DFT results

Calculations on a sheet of MoSeTe with optB88-vdW (remark: doubtful) yield a CBM depth below vacuum of 4.93 eV.

Calculations on the (010) surface of GaAlNP (Cm) (5.2 Å film) with PBEsol yield a CBM depth below vacuum of 4.00 eV.

Calculations on the (1 0 0) face of YTaO4 (P21, No. 4) (10.2 Å thick) with PBE yield a CBM depth below vacuum of 3.91 eV.

With r2SCAN+D3(BJ), we obtain for an atomically thin sheet of MoSSe (Cm, No. 8) (2 layers thick) (remark: doubtful) a CBM depth below vacuum of 4.23 eV.